{"compound": "Mo₂RuAg", "space_group": "P4mm", "method": "GGA-PBEsol", "near-Fermi-level density of states (DOS, window half-width ≈ 0.2 eV) [states/eV per atom]": 0.955, "⟨vF⟩ [10⁵ m/s]": 2.640, "C11 [GPa]": 245.1, "C12 [GPa]": 245.4, "C13 [GPa]": 180.6, "C33 [GPa]": 214.7}
{"compound": "Al₄N₂PSb", "space_group": "Pm", "system": "+0.5% [001] uniaxial strain", "method": "GGA-PBEsol", "near-Fermi-level density of states (DOS, window half-width ≈ 0.2 eV) [states/eV per atom]": 0.118, "strain-induced change in total energy [meV per atom]": 0.160, "σ_uniaxial (tensile > 0) [GPa]": 0.590}
{"compound": "Ge2W", "space_group": "I4/mmm", "method": "LDA", "near-Fermi-level density of states (DOS, window half-width ≈ 0.2 eV) [states/eV per atom]": 0.279, "⟨vF⟩ [10⁵ m/s]": 4.714}
{"compound": "BaNiLiGa", "space_group": "R3m", "method": "rSCAN", "near-Fermi-level density of states (DOS, window half-width ≈ 0.2 eV) [states/eV per atom]": 0.769, "⟨vF⟩ [10⁵ m/s]": 3.082}
{"compound": "Ti₂VPt", "space_group": "P4/mmm", "method": "GGA-PBEsol", "near-Fermi-level density of states (DOS, window half-width ≈ 0.2 eV) [states/eV per atom]": 0.865, "⟨vF⟩ [10⁵ m/s]": 3.542, "Hill shear modulus [GPa]": 67.82, "isotropic Young's modulus in the Voigt–Reuss–Hill (VRH) scheme [GPa]": 181.0, "C11 [GPa]": 235.3, "C12 [GPa]": 166.2}
{"compound": "Ca2Rh3Ni", "space_group": "R-3m", "method": "GGA-PBEsol", "near-Fermi-level density of states (DOS, window half-width ≈ 0.2 eV) [states/eV per atom]": 0.900, "Hill shear modulus [GPa]": 57.16, "isotropic Young's modulus in the Voigt–Reuss–Hill (VRH) scheme [GPa]": 150.0, "C11 [GPa]": 222.7, "C12 [GPa]": 113.6, "C13 [GPa]": 77.75}
{"compound": "Sr₂PdCuN", "space_group": "P4/mmm", "method": "r²SCAN", "near-Fermi-level density of states (DOS, window half-width ≈ 0.2 eV) [states/eV per atom]": 0.196}
{"compound": "VMoSi₄", "space_group": "C2/m", "system": "lattice fixed to that of TaMoSi₄", "method": "r²SCAN", "near-Fermi-level density of states (DOS, window half-width ≈ 0.2 eV) [states/eV per atom]": 0.360, "direction-averaged Drude plasma frequency [eV]": 3.497, "bulk resistivity × MFP, directional mean [10⁻¹⁶ Ω m²]": 17.66}
{"compound": "Pb₅C₄Ge", "space_group": "I4̄m2", "method": "r2SCAN+rVV10", "near-Fermi-level density of states (DOS, window half-width ≈ 0.2 eV) [states/eV per atom]": 0.133}
{"compound": "A15 Ta₃Au", "method": "PBEsol+SOC", "near-Fermi-level density of states (DOS, window half-width ≈ 0.2 eV) [states/eV per atom]": 1.359}
{"compound": "NbZr₂C", "space_group": "Cmcm", "system": "under biaxial strain of +3% in the (010) plane, other dimensions fixed", "method": "mBEEF", "near-Fermi-level density of states (DOS, window half-width ≈ 0.2 eV) [states/eV per atom]": 0.899}
{"compound": "TiGaSi", "space_group": "Cmcm", "system": "under 3 GPa", "method": "GGA-PBEsol", "near-Fermi-level density of states (DOS, window half-width ≈ 0.2 eV) [states/eV per atom]": 0.500}
{"compound": "LaPt₄Al₃", "space_group": "R3̄m", "system": "+2.25% (112̄0) biaxial strain", "method": "rev-vdW-DF2", "near-Fermi-level density of states (DOS, window half-width ≈ 0.2 eV) [states/eV per atom]": 0.275}
{"compound": "Mg₂ScAu", "space_group": "F4̄3m", "method": "r2SCAN+SOC", "near-Fermi-level density of states (DOS, window half-width ≈ 0.2 eV) [states/eV per atom]": 0.448, "⟨vF⟩ [10⁵ m/s]": 3.664}
{"compound": "ZrRuFeSn", "space_group": "F4̄3m", "method": "AM05", "near-Fermi-level density of states (DOS, window half-width ≈ 0.2 eV) [states/eV per atom]": 0.175, "⟨vF⟩ [10⁵ m/s]": 2.100}
{"compound": "Nb₂MoCo", "space_group": "P4/mmm", "system": "+3.6% [001] uniaxial strain", "method": "r2SCAN+rVV10", "near-Fermi-level density of states (DOS, window half-width ≈ 0.2 eV) [states/eV per atom]": 0.647, "⟨vF⟩ [10⁵ m/s]": 3.835, "DOS spin polarization near EF [%]": 47.63, "maximum local spin moment [μ_B]": 1.634}
{"compound": "WPtAl", "space_group": "P4/nmm", "method": "HISS+SOC", "near-Fermi-level density of states (DOS, window half-width ≈ 0.2 eV) [states/eV per atom]": 0.268}
{"compound": "Sc2S", "space_group": "P-3m1", "system": "+1.2% uniaxial strain along [1-100]", "method": "r²SCAN", "near-Fermi-level density of states (DOS, window half-width ≈ 0.2 eV) [states/eV per atom]": 1.004, "⟨vF⟩ [10⁵ m/s]": 2.407, "strain-induced change in total energy [meV per atom]": 1.006, "σ_uniaxial (tensile > 0) [GPa]": 1.232}
{"compound": "Mo₂BGe", "space_group": "P6₃/mmc", "method": "HSE", "near-Fermi-level density of states (DOS, window half-width ≈ 0.2 eV) [states/eV per atom]": 0.348}
{"compound": "Cr₂MoFe", "space_group": "Fm3̄m", "system": "lattice fixed to that of V₂MoFe", "method": "GGA-PBEsol", "near-Fermi-level density of states (DOS, window half-width ≈ 0.2 eV) [states/eV per atom]": 1.172, "DOS spin polarization near EF [%]": 47.16, "maximum local spin moment [μ_B]": 2.063}
{"compound": "LaNi3Cu2", "space_group": "P6/mmm", "method": "SG4", "near-Fermi-level density of states (DOS, window half-width ≈ 0.2 eV) [states/eV per atom]": 0.578}
{"compound": "TaRh4Al5", "space_group": "P4/mmm", "system": "on the lattice of TaNi4Al5", "method": "GGA-PBEsol", "near-Fermi-level density of states (DOS, window half-width ≈ 0.2 eV) [states/eV per atom]": 0.294}
{"compound": "Ta₂V₃Ni", "space_group": "R3̄m", "method": "mBEEF", "near-Fermi-level density of states (DOS, window half-width ≈ 0.2 eV) [states/eV per atom]": 1.100}
{"compound": "sudovikovite (platinum(IV) selenide)", "system": "+0.5% [112̄0] uniaxial strain", "method": "rVV10", "near-Fermi-level density of states (DOS, window half-width ≈ 0.2 eV) [states/eV per atom]": 0.268, "⟨vF⟩ [10⁵ m/s]": 3.947, "strain-induced change in total energy [meV per atom]": 0.203, "σ_uniaxial (tensile > 0) [GPa]": 0.565}
{"compound": "Ni5SbTe2", "space_group": "I4/mmm", "system": "at 8 GPa", "method": "rev-vdW-DF2", "near-Fermi-level density of states (DOS, window half-width ≈ 0.2 eV) [states/eV per atom]": 0.687}
{"compound": "W₃Ta", "space_group": "P4/mmm", "system": "lattice fixed to that of W₃Mo", "method": "LDA", "near-Fermi-level density of states (DOS, window half-width ≈ 0.2 eV) [states/eV per atom]": 0.363, "⟨vF⟩ [10⁵ m/s]": 8.313}
{"compound": "Ti6PdAs2", "space_group": "P-62m", "method": "r²SCAN", "near-Fermi-level density of states (DOS, window half-width ≈ 0.2 eV) [states/eV per atom]": 0.760}
{"compound": "TiVInC", "space_group": "P-3m1", "method": "GGA-PBEsol", "near-Fermi-level density of states (DOS, window half-width ≈ 0.2 eV) [states/eV per atom]": 0.536, "Hill shear modulus [GPa]": 105.4, "isotropic Young's modulus in the Voigt–Reuss–Hill (VRH) scheme [GPa]": 254.6, "C11 [GPa]": 284.0, "C12 [GPa]": 47.79, "C13 [GPa]": 93.84}
{"compound": "Y₂ZnIn", "space_group": "Amm2", "method": "rev-vdW-DF2", "near-Fermi-level density of states (DOS, window half-width ≈ 0.2 eV) [states/eV per atom]": 1.064, "⟨vF⟩ [10⁵ m/s]": 2.659}
{"compound": "Sr₆Si₂N", "space_group": "Fm3̄m", "method": "LAK", "near-Fermi-level density of states (DOS, window half-width ≈ 0.2 eV) [states/eV per atom]": 0.556}
{"compound": "Mo3Ru", "space_group": "P4/mmm", "method": "OFR2", "near-Fermi-level density of states (DOS, window half-width ≈ 0.2 eV) [states/eV per atom]": 1.172, "⟨vF⟩ [10⁵ m/s]": 3.523}
{"compound": "Al₅Sn", "space_group": "Cmmm", "method": "SG4", "near-Fermi-level density of states (DOS, window half-width ≈ 0.2 eV) [states/eV per atom]": 0.422}